First-principles data

- tetragonal Ba2V5O9 (P4/mmm): DFT-r2SCAN bulk modulus 177 GPa